At the hybrid DFT (HSE06) level, O interstitial in amorphous InGaZnO$_4$ (at a site where it rests at charge 0 as a peroxide ion, with O bonded to Ga at 1.85 Å, In at 2.28 Å, In at 2.29 Å, and O bonded to Zn at 1.96 Å, In at 2.22 Å) (remark: a learned potential made the glass; not checked against measurements, and a related check on crystals missed; a single hole may be bound too weakly; one site in one model) shows an E$_c$ − ε(−/0) of 0.56 eV, an E$_c$ − ε(2−/−) of 1.46 eV, an ε(−/0) − E$_v$ of 1.92 eV and an ε(2−/−) − E$_v$ of 1.01 eV. At the dielectric-dependent range-separated hybrid r2SCAN level, Sn on B's site beside Cl on N's site in free-standing monolayer h-BN (remark: the conduction band edge is a weakly bound state; such values missed their lab check) shows an E$_c$ − ε(0/+) of 5.29 eV and an E$_c$ − ε(−/0) of 2.84 eV. At the HISS level, Cl on O's site in amorphous In-Ga-Zn oxide (In:Ga:Zn = 1:3:2) (at an O site originally bonded to Ga at 1.89 Å, Zn at 1.99 Å, Zn at 1.99 Å, Zn at 2.00 Å) (remark: a learned potential made the glass; not checked against measurements; one site in one model; the ion has left its site, so it's more like an interstitial near a neutral vacancy; includes a lasting rearrangement of the glass) shows an E$_c$ − ε(−/+) of -0.43 eV. According to DD-PBE0, substitutional N on the O site in amorphous Ga-Zn-O (Ga:Zn = 1:5) (at the oxygen site bound to gallium at 1.82 and 1.84 Å and to zinc at 1.98 Å before defect formation) (remark: a learned potential made the glass; not checked against measurements, and a related check on crystals missed; one site in one model) has an E$_c$ − ε(−/+) of 2.28 eV and an ε(−/+) − E$_v$ of 1.30 eV. At the HSE06 (relaxed in HSE06) level, interstitial O$_2$ in a-InGaZnO with In:Ga:Zn = 1:3:6 (void-adjacent site whose q = 0 configuration is triplet O$_2$ with neither O metal-bound) (remark: a learned potential made the glass; not checked against measurements, and a related check on crystals missed; one site in one model; includes a lasting rearrangement of the glass) shows an E$_c$ − ε(2−/0) of 1.37 eV and an E$_c$ − ε(2−/−) of 1.61 eV. According to hybrid DFT (HSE06), substitutional N on the O site in amorphous In-Ga-O (In:Ga = 1:2) (O site, original bond lengths 1.84 Å (Ga), 2.11 Å (In), 2.19 Å (In)) (remark: a learned potential made the glass; not checked against measurements, and a related check on crystals missed; a single hole may be bound too weakly; one site in one model) has an E$_c$ − ε(−/0) of 1.04 eV and an ε(−/0) − E$_v$ of 2.01 eV. According to DFT (r2SCAN), oxygen vacancy in 1:2:1 amorphous In-Ga-Zn oxide (In:Ga:Zn cation ratio) (171-atom supercell, sample 2) (remark: a learned potential made the glass; not checked against measurements; the RPA puts such levels lower in energy; corrected for the glass's own relaxation) has a (+2/0) charge transition level below the conduction band minimum, between the most stable site of each charge state of -0.45 eV. According to HSE06 (relaxed in HSE06), F occupying the oxygen site in amorphous 3:2:1 In-Ga-Zn oxide (O site originally coordinated by two Ga at 1.88 and 1.89 Å and two In at 2.25 and 2.29 Å) (remark: a learned potential made the glass; not checked against measurements; one site in one model; includes a lasting rearrangement of the glass) has an E$_c$ − ε(−/+) of -0.58 eV. According to DFT (r2SCAN), N occupying the oxygen site in amorphous 3:1:2 In-Ga-Zn oxide (3-fold O site, pre-defect bonds to In of 2.03/2.05/2.08 Å) (remark: a learned potential made the glass; not checked against measurements, and a related check on crystals missed; the RPA puts such levels lower in energy; one site in one model; in a larger cell the conduction band may take its electrons) has an E$_c$ − ε(−/+) of 0.74 eV. At the HSE06 (relaxed in HSE06) level, O at an interstitial site in amorphous In-Ga-Zn oxide (In:Ga:Zn = 2:1:3 at. ratio) (at a site where it rests at charge 0 as a peroxide ion, with O bonded to Zn at 1.90 Å, Zn at 2.05 Å, and O bonded to Zn at 2.08 Å, Zn at 2.12 Å, In at 2.14 Å) (remark: a learned potential made the glass; not checked against measurements, and a related check on crystals missed; the RPA puts such levels lower in energy; one site in one model) shows an E$_c$ − ε(2−/0) of 1.01 eV. At the DD-PBE0 level, interstitial O in amorphous Ga2O3 (at a site where it rests at charge 0 as a peroxide ion, with O bonded to Ga at 1.95 Å, Ga at 2.01 Å, and O bonded to Ga at 2.02 Å, Ga at 2.13 Å) (remark: a learned potential made the glass; not checked against measurements, and a related check on crystals missed; one site in one model) shows an E$_c$ − ε(2−/0) of 2.02 eV and an ε(2−/0) − E$_v$ of 2.71 eV. At the DFT (r2SCAN) level, a-Ga-Zn-O (Ga:Zn = 1:1) containing an H_i defect (162-atom supercell, sample 2) (remark: a learned potential made the glass; not checked against measurements; the RPA puts such levels lower in energy; corrected for the glass's own relaxation) shows a (+1/-1) transition level below the conduction band minimum (most stable site for each charge state, hydride only for charge -1) of -0.32 eV and a (+1/-1) charge transition level below the conduction band minimum, between the most stable site of each charge state of -0.25 eV. According to HISS, a self-trapped hole center in the peroxide configuration (q = +2) in amorphous In-Ga-Zn oxide (2:1:2 cation ratio) (on atoms within a few Å of an O site at the top of the valence band, originally bonded to In at 2.06 Å, In at 2.08 Å, Zn at 2.09 Å, Zn at 2.20 Å) (remark: a learned potential made the glass; not checked against measurements, and a related check on crystals missed; one site in one model) has an E$_c$ − ε(0/2+) of 2.13 eV and an ε(0/2+) − E$_v$ of 1.04 eV. At the DD-PBE0 level, substitutional N on the O site in amorphous Ga-Zn-O (Ga:Zn = 2:1) (at the oxygen site bound to gallium at 1.83 and 1.94 Å and to zinc at 2.09 Å before defect formation) (remark: a learned potential made the glass; not checked against measurements, and a related check on crystals missed; a single hole may be bound too weakly; one site in one model; includes a lasting rearrangement of the glass) shows an E$_c$ − ε(0/+) of 2.39 eV and an ε(0/+) − E$_v$ of 2.27 eV. At the DD-PBE0 level, N on O's site in amorphous In-Ga-Zn oxide (In:Ga:Zn = 1:1:2) (at an O site originally bonded to In at 2.04 Å, Zn at 2.07 Å, Zn at 2.10 Å, In at 2.17 Å) (remark: a learned potential made the glass; not checked against measurements, and a related check on crystals missed; one site in one model) shows an E$_c$ − ε(−/+) of 1.25 eV and an ε(−/+) − E$_v$ of 2.25 eV. According to DFT (r2SCAN), interstitial O in amorphous In-Ga oxide (In:Ga = 1:5) (at a site where it rests at charge 0 as a peroxide ion, with O bonded to Ga at 1.97 Å, Ga at 2.01 Å, and O bonded to Ga at 1.95 Å, In at 2.23 Å) (remark: a learned potential made the glass; not checked against measurements, and a related check on crystals missed; a single hole may be bound too weakly; one site in one model) has an E$_c$ − ε(−/0) of 0.48 eV, an E$_c$ − ε(2−/−) of 1.29 eV, an ε(−/0) − E$_v$ of 1.60 eV and an ε(2−/−) − E$_v$ of 0.80 eV. According to DFT (r2SCAN), a-In-Zn-O (In:Zn = 1:3) containing an H_i defect (153-atom supercell, sample 4) (remark: a learned potential made the glass; not checked against measurements; the RPA puts such levels lower in energy; the trap may ionise in a larger cell) has a (+1/-1) charge transition level below the conduction band minimum, between the most stable site of each charge state of -1.13 eV. At the DD-PBE0 level, substitutional N on the O site in amorphous In-Zn-O (In:Zn = 5:1) (O site with Zn–O = 2.07 Å and In–O = 2.16, 2.19, 2.33 Å before defect formation) (remark: a learned potential made the glass; not checked against measurements, and a related check on crystals missed; a single hole may be bound too weakly; one site in one model; includes a lasting rearrangement of the glass) shows an E$_c$ − ε(0/+) of 0.22 eV and an ε(0/+) − E$_v$ of 2.32 eV. At the hybrid DFT (HSE06) level, a-In-Ga-O (In:Ga = 2:1) containing an O_i defect (site that forms a peroxide in charge state 0, with one O bonded to Ga at 1.96 and 2.23 Å and the other to Ga at 1.96 Å and In at 2.28 Å) (remark: a learned potential made the glass; not checked against measurements, and a related check on crystals missed; the RPA puts such levels lower in energy; one site in one model) shows an E$_c$ − ε(2−/0) of 0.74 eV. At the HSE06 (relaxed in HSE06) level, O at an interstitial site in amorphous In-Ga-Zn oxide (In:Ga:Zn = 4:2:3 at. ratio) (site forming a peroxide in charge state 0, one O bonded to Ga (1.92 Å) and Zn (2.08 Å), the other to two Zn (1.94 and 1.99 Å)) (remark: a learned potential made the glass; not checked against measurements, and a related check on crystals missed; one site in one model) shows an E$_c$ − ε(−/0) of 0.43 eV, an E$_c$ − ε(2−/−) of 1.26 eV, an ε(2−/0) − E$_v$ of 1.45 eV, an ε(−/0) − E$_v$ of 1.86 eV and an ε(2−/−) − E$_v$ of 1.04 eV. At the hybrid DFT (HSE06) level, N on O's site in amorphous In-Ga-Zn oxide (In:Ga:Zn = 1:1:4) (at an O site originally bonded to Zn at 1.94 Å, Zn at 1.99 Å, Zn at 2.01 Å, Zn at 2.02 Å) (remark: a learned potential made the glass; not checked against measurements, and a related check on crystals missed; a single hole may be bound too weakly; one site in one model; may include the glass's own relaxation; includes a lasting rearrangement of the glass) shows an E$_c$ − ε(0/+) of 0.75 eV and an ε(0/+) − E$_v$ of 1.65 eV. At the HISS level, N occupying the oxygen site in amorphous 10:1:1 In-Ga-Zn oxide (O site, original bond lengths 1.87 Å (Ga), 2.19 Å (In), 2.31 Å (In)) (remark: a learned potential made the glass; not checked against measurements, and a related check on crystals missed; a single hole may be bound too weakly; one site in one model) shows an E$_c$ − ε(0/+) of 1.20 eV, an E$_c$ − ε(−/0) of 0.27 eV, an ε(0/+) − E$_v$ of 1.78 eV and an ε(−/0) − E$_v$ of 2.71 eV. According to HSE06 (relaxed in HSE06), an interstitial O2 molecule in amorphous In-Ga oxide (In:Ga = 3:1) (at a site beside a void where it rests at charge 0 as a triplet O2 molecule, with O bonded to no metal, and O bonded to In at 2.49 Å) (remark: a learned potential made the glass; not checked against measurements, and a related check on crystals missed; one site in one model) has an E$_c$ − ε(2−/0) of 0.13 eV, an E$_c$ − ε(−/0) of 0.30 eV and an E$_c$ − ε(2−/−) of -0.04 eV. According to DFT (r2SCAN), interstitial O$_2$ in a-InGaZnO with In:Ga:Zn = 3:1:1 (mean across sites adjacent to voids) (remark: a learned potential made the glass; not checked against measurements, and a related check on crystals missed) has an E$_c$ − ε(2−/0) of 0.06 eV, an E$_c$ − ε(−/0) of 0.15 eV and an E$_c$ − ε(2−/−) of -0.03 eV. At the hybrid DFT (HSE06) level, oxygen vacancy in 5:1:6 amorphous In-Ga-Zn oxide (In:Ga:Zn cation ratio) (site-averaged (3 sites), O site coordinated by 1 In + 3 Zn) (remark: a learned potential made the glass; not checked against measurements; the RPA puts such levels lower in energy; leaves out sites that trap nothing; some of its traps are shallow in r2SCAN, and may ionise in a larger cell) shows an E$_c$ − ε(0/2+) of -0.03 eV, an E$_c$ − E(+2/0), both charge states taken after any downhill hop of -0.26 eV and a +2/0 thermodynamic charge-state transition level below the conduction band minimum, one site for both charges of -0.03 eV. At the DFT (r2SCAN) level, substitutional N on the O site in amorphous In-Zn-O (In:Zn = 2:1) (O site originally coordinated by two Zn at 2.07 and 2.10 Å and two In at 2.17 and 2.32 Å) (remark: a learned potential made the glass; not checked against measurements, and a related check on crystals missed; a single hole may be bound too weakly; one site in one model) shows an E$_c$ − ε(0/+) of 0.51 eV and an ε(0/+) − E$_v$ of 0.37 eV. According to HSE06 (relaxed in HSE06), a-Ga-Zn-O (Ga:Zn = 5:1) containing an O_i defect (at a site where it rests at charge 0 as a peroxide ion, with O bonded to Ga at 1.82 Å, and O bonded to Zn at 1.92 Å, Ga at 1.92 Å) (remark: a learned potential made the glass; not checked against measurements, and a related check on crystals missed; the RPA puts such levels lower in energy; one site in one model) has an E$_c$ − ε(2−/0) of 1.76 eV. According to HISS, a-In-Ga-O (In:Ga = 1:1) containing an O_i defect (site hosting a peroxo group at defect charge 0, one O having Ga and In neighbors at 1.92 and 2.27 Å respectively, its partner two Ga at 1.91 and 2.05 Å) (remark: a learned potential made the glass; not checked against measurements, and a related check on crystals missed; a single hole may be bound too weakly; one site in one model) has an E$_c$ − ε(−/0) of 0.60 eV, an E$_c$ − ε(2−/−) of 1.53 eV, an ε(−/0) − E$_v$ of 3.01 eV and an ε(2−/−) − E$_v$ of 2.09 eV. At the DD-PBE0 level, substitutional N on the O site in amorphous Ga-Zn-O (Ga:Zn = 1:2) (at the oxygen site bound to gallium at 1.86 and 1.87 Å and to zinc at 2.00 Å before defect formation) (remark: a learned potential made the glass; not checked against measurements, and a related check on crystals missed; one site in one model) shows an E$_c$ − ε(−/+) of 1.71 eV and an ε(−/+) − E$_v$ of 2.31 eV. At the HISS level, N occupying the oxygen site in amorphous 2:3:1 In-Ga-Zn oxide (at an O site originally bonded to Ga at 1.86 Å, In at 2.05 Å, Ga at 2.23 Å) (remark: a learned potential made the glass; not checked against measurements, and a related check on crystals missed; one site in one model; may include the glass's own relaxation) shows an E$_c$ − ε(−/+) of 1.26 eV and an ε(−/+) − E$_v$ of 2.45 eV.